Calculated properties

Within PBE0-D3(BJ)//ωB97X-D3(BJ), the gas-phase dissociative ionization e⁻ + Ti(NMe2)4 → Ti(NMe2)3 + NMe2⁺ (rearranged) + 2 e⁻ (remark: not checked against measurements) is found to have a reaction threshold energy from thermochemistry at 0 K of 9.14 eV.

the gas-phase dissociative electron attachment e⁻ + SnMe3(O2CH) → SnMe3 + O2CH⁻ was studied in CCSD(T)//ωB97X-D3(BJ) (remark: not checked against measurements), where its reaction threshold energy from thermochemistry at 0 K equals 0.87 eV.

Within PBE0-D3(BJ)//ωB97X-D3(BJ), the gas-phase dissociative electron attachment e⁻ + BMe2(CH2Ph) → BMe2⁻ + CH2Ph (remark: not checked against measurements) is found to have a reaction threshold energy from thermochemistry at 0 K of 3.86 eV.

the gas-phase ion-pair formation e⁻ + SiF3(OtBu) → SiF3⁻ + OtBu⁺ (rearranged) + e⁻ was studied in CCSD(T)//ωB97X-D3(BJ) (remark: not checked against measurements), where its reaction threshold energy from thermochemistry at 0 K equals 9.15 eV.

Within ωB97M-V//ωB97X-D3(BJ), the gas-phase dissociative ionization e⁻ + W(CO)5(NMe3) → W(CO)5⁺ + NMe3 + 2 e⁻ (remark: not checked against measurements; far from the other functionals) is found to have a reaction threshold energy from thermochemistry at 0 K of 9.45 eV.